* MgO (Fm-3m), F on O's site next to interstitial H, in its lowest form at each charge: hybrid DFT (HSE06) (remark: the pair may not be bound; not checked against measurements) relaxation volume in charge state +2 with the Fermi level at the valence band maximum 8.3 Å³, relaxation volume for q = +2, E_F at the CBM 29.0 Å³, minimum dE_f/dε over defect orientations for biaxial tensile strain in the (001) plane, q = +2, E_F at the VBM -122 meV/%, max. slope of formation energy vs. (001) biaxial tensile strain across orientational variants of the defect, q = +2, E_F = VBM -117 meV/%, strain sensitivity of the defect formation energy under [110] uniaxial tensile stress, signed minimum over orientations (q = +2, Fermi level at VBM) -77 meV/%, formation energy change per unit tensile strain under [110] uniaxial stress, highest value over orientations, q = +2, E_F at the valence band maximum -37 meV/%
* trigonal Cu₂Al₃ (P-3m1, trigonal), off-center substitutional N at the Cu site: DFT (r2SCAN) point-defect relaxation volume from a 180-site supercell calculation -1.8 Å³, distance from the point-defect atom to the closest aluminum atom 1.85 Å, displacement of the N defect atom from its site center 1.36 Å, Bader net charge of the nitrogen atom forming the defect -2.57 e
* gallium(III) nitride, Sb_Ga, in its lowest form at each charge: DFT (r2SCAN) (remark: not checked against measurements) relaxation volume in charge state +1 with the Fermi level at the valence band maximum 11.7 Å³, relaxation volume for q = +1, E_F at the CBM 17.4 Å³, rate of change of the formation energy with equibiaxial tensile strain in (001), charge +1, Fermi level at the top of the valence band -233 meV/%, strain sensitivity of the charged-state formation energy at the VBM, q = +1, uniaxial tensile stress along [100], signed per unit tensile strain -79 meV/%
* β-gallium(III) oxide, Pdᵢ, in the lowest form on its migration path: DFT (r2SCAN) (remark: a rival form or path lies close; not checked against measurements) relaxation volume in charge state +2 with the Fermi level at the valence band maximum 16.3 Å³, relaxation volume for q = +2, E_F at the CBM 30.7 Å³
* silicon, Be_Si, in its lowest form at each charge: hybrid DFT (HSE06) (remark: the spin is unsure) Ω_rel at q = 0 -5.9 Å³, biaxial strain coefficient of the formation energy, (001) plane, tensile strain positive, charge state q = 0 45 meV/%, strain derivative of the defect formation energy for uniaxial stress along [110] (tensile strain positive), charge state 0, minimum over defect orientations -6 meV/%, dE_f/dε for uniaxial stress ∥ [110] (ε > 0 in tension, q = 0, max. over orientations) 48 meV/%
* monoclinic zirconium dioxide, Cu_Zr, in its lowest form at each charge: DD-r2SCAN (remark: not checked against measurements) relaxation volume in charge state -2 with the Fermi level at the valence band maximum 2.4 Å³, relaxation volume for q = -2, E_F at the CBM 1.8 Å³
* beta-silicon nitride, (Si_N–Va_N) defect complex, in its lowest form at each charge: DFT (r2SCAN) (remark: not checked against measurements) Ω_rel at q = 0 12.0 Å³, biaxial strain coefficient of the formation energy, (001) plane, tensile strain positive, charge state q = 0 -262 meV/%, strain derivative of the defect formation energy for uniaxial stress along [100] (tensile strain positive), charge state 0, minimum over defect orientations -359 meV/%, dE_f/dε for uniaxial stress ∥ [100] (ε > 0 in tension, q = 0, max. over orientations) 91 meV/%
* 4H-silicon carbide, (As_Si–Va_Si) defect complex, in the lowest form on its migration path: hybrid DFT (HSE06) (remark: a rival form or path lies close; not checked against measurements) relaxation volume in charge state -2 with the Fermi level at the valence band maximum 5.8 Å³, relaxation volume for q = -2, E_F at the CBM 5.0 Å³
* C54 titanium disilicide (Fddd, orthorhombic), (Au_Ti–Va_Ti) defect complex, in the lowest form on its migration path: DFT (r2SCAN) (remark: a rival form or path lies close; not checked against measurements) Ω_rel -0.1 Å³
* wurtzite ZnO (P63mc), N on O's site next to N on O's site, in its lowest form at each charge: HSEsol (remark: not checked against measurements) relaxation volume in charge state -1 with the Fermi level at the valence band maximum 0.6 Å³, relaxation volume for q = -1, E_F at the CBM -1.7 Å³, rate of change of the formation energy with equibiaxial tensile strain in (001), charge -1, Fermi level at the top of the valence band -24 meV/%, strain sensitivity of the defect formation energy under [100] uniaxial tensile stress, signed minimum over orientations (q = -1, Fermi level at VBM) -12 meV/%, formation energy change per unit tensile strain under [100] uniaxial stress, highest value over orientations, q = -1, E_F at the valence band maximum -4 meV/%
* bixbyite In2O3 (Ia-3), Cl on O's site next to a vacancy of O, in the lowest form on its migration path: hybrid DFT (HSE06) (remark: a rival form or path lies close; not checked against measurements) relaxation volume in charge state +3 with the Fermi level at the valence band maximum 15.4 Å³, relaxation volume for q = +3, E_F at the CBM 33.3 Å³
* α-quartz silicon dioxide, Cuᵢ, in the lowest form on its migration path: DFT (r2SCAN) (remark: not checked against measurements) relaxation volume in charge state +1 with the Fermi level at the valence band maximum 7.9 Å³, relaxation volume for q = +1, E_F at the CBM 22.8 Å³
* orthorhombic rhodium silicide (Pnma, orthorhombic), Rhᵢ, in an open site, not as a dumbbell, lowest such form found: DFT (r2SCAN) point-defect relaxation volume from a 96-site supercell calculation 19.5 Å³, Bader charge on the interstitial Rh atom -1.69 e
* molybdenum, Nb_Mo: DFT (r2SCAN) (remark: the same calculation in PBEsol missed its lab check) Ω_rel 2.0 Å³, strain derivative of the formation energy under tensile biaxial strain in the (110) plane -39 meV/%, formation energy change per unit tensile strain under [100] uniaxial stress -18 meV/%
* TiB2 (P6/mmm), H trapped at a vacancy of Ti, H next to 1 B: DFT (r2SCAN) (remark: rough, from a coarse k-mesh) Ω_rel -1.4 Å³
* cubic rhodium aluminide (Pm-3m, cubic), W_Rh: DFT (r2SCAN) point-defect relaxation volume from a 216-site supercell calculation 3.8 Å³, distance from the point-defect atom to the closest aluminum atom 2.58 Å, Bader net charge of the tungsten atom forming the defect -2.69 e
* bixbyite yttria, Hᵢ, in its lowest form at each charge: DD-r2SCAN (remark: not checked against measurements) relaxation volume in charge state -1 with the Fermi level at the valence band maximum 3.6 Å³, relaxation volume for q = -1, E_F at the CBM -1.1 Å³, rate of change of the formation energy with equibiaxial tensile strain in (001), charge -1, Fermi level at the top of the valence band -35 meV/%, strain sensitivity of the defect formation energy under [110] uniaxial tensile stress, signed minimum over orientations (q = -1, Fermi level at VBM) -21 meV/%, formation energy change per unit tensile strain under [110] uniaxial stress, highest value over orientations, q = -1, E_F at the valence band maximum -7 meV/%
* aluminum nitride, K_Al, in its lowest form at each charge: DFT (r2SCAN) (remark: the spin is unsure; not checked against measurements) Ω_rel at q = 0 15.6 Å³, biaxial strain coefficient of the formation energy, (001) plane, tensile strain positive, charge state q = 0 -319 meV/%, strain derivative of the defect formation energy for uniaxial stress along [100] (tensile strain positive), charge state 0, minimum over defect orientations -122 meV/%, dE_f/dε for uniaxial stress ∥ [100] (ε > 0 in tension, q = 0, max. over orientations) -109 meV/%
* gallium(III) arsenide, Clᵢ, in the lowest form on its migration path: DFT (PBEsol) (remark: a rival form or path lies close; the same calculation in r2SCAN missed its lab check) relaxation volume in charge state +1 with the Fermi level at the valence band maximum 25.7 Å³, relaxation volume for q = +1, E_F at the CBM 42.8 Å³
* α-aluminum oxide (R-3c, rhombohedral), (Si_Al–Va_Al) defect complex, in its lowest form at each charge: DD-r2SCAN (remark: not checked against measurements) Ω_rel at q = 0 -0.2 Å³
* tungsten, Ta_W: RPBE (remark: the same calculation in PBEsol missed its lab check) Ω_rel 1.7 Å³, strain derivative of the formation energy under tensile biaxial strain in the (110) plane -38 meV/%, formation energy change per unit tensile strain under [100] uniaxial stress -14 meV/%
* tetragonal niobium trialuminide (I4/mmm, tetragonal), off-center substitutional F at the Al site, the 4d Al site, D022 structure: DFT (r2SCAN) point-defect relaxation volume from a 256-site supercell calculation 3.5 Å³, distance from the point-defect atom to the closest aluminum atom 1.85 Å, displacement of the F defect atom from its site center 1.22 Å, Bader net charge of the fluorine atom forming the defect -0.95 e
* MnP-type nickel monosilicide, S_Ni: DFT (r2SCAN) (remark: not checked against measurements) Ω_rel 11.5 Å³, strain derivative of the formation energy under tensile biaxial strain in the (001) plane -127 meV/%, formation energy change per unit tensile strain under [100] uniaxial stress -12 meV/%
* InGaZnO4 (P2/m), Sn on In's site, with its cations ordered, in its lowest form at each charge: DFT (r2SCAN) (remark: not checked against measurements) relaxation volume in charge state +1 with the Fermi level at the valence band maximum 0.8 Å³, relaxation volume for q = +1, E_F at the CBM 3.9 Å³, rate of change of the formation energy with equibiaxial tensile strain in (001), charge +1, Fermi level at the top of the valence band 105 meV/%, strain sensitivity of the charged-state formation energy at the VBM, q = +1, uniaxial tensile stress along [100], signed per unit tensile strain 24 meV/%